Computed values

ruthenium (P6<sub>3</sub>/mmc), uniaxial tension along [0001] superimposed on a constant hydrostatic pressure of 4 GPa, other stress components relaxed, stress and strain relative to the hydrostatic state; r2SCAN; bond length d of the most stretched Ru–Ru pair at a tensile strain of 0%: 2.631 Å; bond length d of the most stretched Ru–Ru pair at a tensile strain of 1%: 2.647 Å; bond length d of the most stretched Ru–Ru pair at a tensile strain of 2.5%: 2.670 Å; bond length d of the most stretched Ru–Ru pair at a tensile strain of 5%: 2.709 Å; bond length d of the most stretched Ru–Ru pair at a tensile strain of 7.5%: 2.750 Å
ruthenium aluminide (Pm-3m), uniaxial tension along [100] superimposed on a constant hydrostatic pressure of 4 GPa, other stress components relaxed, stress and strain relative to the hydrostatic state; r2SCAN; bond length d of the most stretched Ru–Ru pair at a tensile strain of 12.5%: 3.334 Å; bond length d of the most stretched Ru–Ru pair at a tensile strain of 15%: 3.408 Å; bond length d of the most stretched Ru–Ru pair at a tensile strain of 16.4%: 3.449 Å; bond length d of the most stretched Ru–Ru pair at a tensile strain of 17.5%: 3.482 Å; bond length d of the most stretched Ru–Ru pair at a tensile strain of 18.1%: 3.501 Å; bond length d of the most stretched Ru–Ru pair at a tensile strain of 18.8%: 3.519 Å
ruthenium monosilicide (Pm-3m), under uniaxial tension along [100], all other stress components relaxed; r2SCAN (remark: past the first instability in r2SCAN); bond length d of the most stretched Ru–Ru pair at a tensile strain of 8.8%: 3.168 Å; bond length d of the most stretched Ru–Ru pair at a tensile strain of 10%: 3.204 Å; bond length d of the most stretched Ru–Ru pair at a tensile strain of 10.9%: 3.231 Å; bond length d of the most stretched Ru–Ru pair at a tensile strain of 12.5%: 3.277 Å; bond length d of the most stretched Ru–Ru pair at a tensile strain of 15%: 3.350 Å